Computed values

Formula  Symmetry  Case  lab value  Method  Remark  Result
Ga5AlN6  Cm  -  -  GGA-PBEsol  -  formation energy -0.8 eV per atom
Y2GeSiO7  Cm  +1.5% biaxial strain parallel to (010)  -  MACE-MPA-0 (machine-learned potential)  -  energy relative to the unstrained cell 3.784 meV/atom; mean in-plane stress, positive in tension 2.899 GPa
Mg3SSe2  Imm2  -  -  GGA-PBEsol  -  shear modulus (Hill average) 16.07 GPa; Young's modulus (Hill average) 43.64 GPa; Poisson's ratio (Hill average) 0.358; longitudinal speed of sound in a polycrystal 4.985 km/s; transverse speed of sound in a polycrystal 2.344 km/s
WMoO6  P4/nmm  -  -  GGA-PBE  without LO-TO splitting  highest zone-center phonon frequency 1019 cm⁻¹
Hf2VNb3N6  P3m1  -  -  LDA  -  formation energy -1.7 eV per atom
GeSb2Te4 (GST124)  R3m  -  GeSb2Te4 (layered tetradymite-like, R-3m): formation enthalpy -79.14 kJ/mol, or -0.1172 eV/atom (298 K, silver-saturated, extrapolated from 455-505 K, EMF of galvanic cells)  rev-vdW-DF2  doubtful: it includes the strain energy of another functional's geometry  formation energy -0.1 eV per atom
MnFe3Ge8  C222  -  -  PET-OMat-S (machine-learned potential)  -  lowest optical phonon at the zone centre (negative if imaginary) 87.41 cm⁻¹
β-LiAl  Fd-3m  -  -  LDA  -  density of states within about 0.2 eV of the Fermi level 0.172 states/eV per atom; mean Fermi velocity 5.418 10⁵ m/s
rock-salt LiCl  Fm-3m  -2% biaxial strain in the (001) plane  -  LDA  -  hole mass (harmonic mean over directions) 1.040 m_e
Cd2SSe  Cm  -  -  HSE06@PBE  -  computed band gap 1.6 eV
hcp silver  P6_3/mmc  -  -  LDA  -  resistivity times mean free path, ρλ (in the basal plane) 8.418 10⁻¹⁶ Ω m²; resistivity times mean free path, ρλ (along c) 9.047 10⁻¹⁶ Ω m²
LiInHf2O6  R3  -2% uniaxial strain along [0001]  -  MACE-MPA-0 (machine-learned potential)  -  energy relative to the unstrained cell 2.358 meV/atom; uniaxial stress, positive in tension -3.014 GPa
Ge2Sb2Te5 (GST)  Cm  uniaxial [001] strain of -1.2%  -  GGA-PBEsol  -  energy relative to the unstrained cell 1.066 meV/atom; uniaxial stress, positive in tension -0.935 GPa
LaFeS3  R3m  pressure: 4.5 GPa  -  GGA-PBE  -  volume 18 Å³ per atom
full-Heusler MnCo2Ge  -  -  -  GGA-PBE  -  volume 12 Å³ per atom
cubic SrVO3  Pm-3m  -  -  GGA-PBE  doubtful  largest spin moment on one atom 0.254 μB